Calculated properties

At the PBEsol + spin-orbit coupling level, 1T-CoTe2 shows a plasma energy of 4.5 eV, a root mean square Fermi speed of 0.59 ×10⁶ m/s, a states of both spins at Fermi level of 0.48 per eV per atom, an electron phonon coupling lambda of 0.47, a transport electron phonon coupling of 0.44 and a phonon energy below which half of the transport coupling lies of 12 meV. According to DFT-PBEsol, FeCo2Si [P4/mmm] has a plasma energy (carriers by spin, majority) of 4.0 eV, a states at Fermi level (carriers by spin, majority) of 0.18 per eV per atom, an electron phonon coupling lambda (carriers by spin, majority) of 0.22, a transport electron phonon coupling (carriers by spin, majority) of 0.25, a plasma energy (carriers by spin, minority) of 2.4 eV and a states at Fermi level (carriers by spin, minority) of 0.40 per eV per atom. According to DFT-r2SCAN, InPd5As [P4/mmm] has a plasma energy (a) of 3.1 eV and a plasma energy (c) of 3.6 eV. According to PBEsol + spin-orbit coupling, In3AuIr2Y3 [P-62m] has a plasma energy of 3.4 eV, a root mean square Fermi speed of 0.35 ×10⁶ m/s, a states of both spins at Fermi level of 0.77 per eV per atom, an electron phonon coupling lambda of 0.52, a transport electron phonon coupling of 0.53 and a phonon energy below which half of the transport coupling lies of 12 meV. According to DFT-r2SCAN, Hf2RhAu3 [P4mm] has a plasma energy of 3.4 eV, a root mean square Fermi speed of 0.42 ×10⁶ m/s, a states of both spins at Fermi level of 0.44 per eV per atom, an electron phonon coupling lambda of 0.60, a transport electron phonon coupling of 0.56 and a phonon energy below which half of the transport coupling lies of 7.8 meV. At the DFT-r2SCAN level, AuLaSb2 [P4/nmm] shows a plasma energy of 4.5 eV, a root mean square Fermi speed of 0.97 ×10⁶ m/s, a coupling weighted logarithmic mean phonon energy of 9.3 meV, a coupling weighted root mean square phonon energy of 11 meV, a lambda times mean square phonon energy of 47 meV² and a phonon energy below which half of lambda lies of 9.4 meV. At the DFT-r2SCAN level, rammelsbergite (NiAs2) [Pnnm] shows a plasma energy of 4.1 eV, a root mean square Fermi speed of 0.50 ×10⁶ m/s, a coupling weighted logarithmic mean phonon energy of 19 meV, a coupling weighted root mean square phonon energy of 23 meV, a lambda times mean square phonon energy of 120 meV² and a phonon energy below which half of lambda lies of 20 meV. According to DFT-r2SCAN, Cu2MgY2 [P4/mbm] has a plasma energy of 4.1 eV, a root mean square Fermi speed of 0.35 ×10⁶ m/s, a states of both spins at Fermi level of 1.12 per eV per atom, an electron phonon coupling lambda of 0.72, a transport electron phonon coupling of 0.67 and a phonon energy below which half of the transport coupling lies of 12 meV.